DFT results

amorphous Ga28Ge28Se44 was studied in r2SCAN with HSE06's shift (remark: a learned potential made the glass), where its RI at 1550 nm equals 3.440.